formula	symmetry	case	method	remark	result
epsilon-TaN	P$\bar{6}$2m	electrons	r2SCAN with spin–orbit coupling	The undoped crystal's own electrons and holes change the coefficient by 10 μV/K or more up to 10²⁰ per cm³ at 300 K, up to 10²¹ at 600 K and up to 10²¹ at 900 K, and the second set's often at heavier doping and lower temperature too. Those values hang on the overlap, and on giving electrons and holes the same relaxation time. r2SCAN can close a real gap. HSE06 gives these bands no gap	S at carrier concentration 1e+18 cm⁻³ and T = 600 K -2 uV/K; S at carrier concentration 1e+19 cm⁻³ and T = 600 K -2 uV/K; S at carrier concentration 1e+20 cm⁻³ and T = 600 K -2 uV/K; S at carrier concentration 1e+21 cm⁻³ and T = 600 K -4 uV/K
scheelite-type PrAsO$_{4}$	-	-	r2SCAN meta-GGA	-	average on-site force constant of Pr 209 N/m; average on-site force constant of As 757 N/m; average on-site force constant of O 254 N/m